We ran r2SCAN meta-GGA on AuCuSn2 (space group P-3m1) and found that its lowest q = 0 optical phonon frequency ν$_{opt}$ (minus sign if imaginary) is 80.71 1/cm.
When beta-Mg$_{2}$Si (+1% isotropic strain within the (110) plane) is calculated with GGA-PBEsol, the lowest q = 0 optical phonon frequency ν$_{opt}$ (minus sign if imaginary) is 248.6 1/cm.
We ran GGA-PBEsol on Sc$_{2}$GaN$_{3}$ (space group #139) (remark: doubtful) and found that its lowest q = 0 optical phonon frequency ν$_{opt}$ (minus sign if imaginary) is 67.16 1/cm.
We ran SevenNet-l3i5 (machine-learned potential) on ordered Ta$_{0.75}$Nb$_{0.25}$C (space group #65) and found that its lowest q = 0 optical phonon frequency ν$_{opt}$ (minus sign if imaginary) is 71.04 1/cm.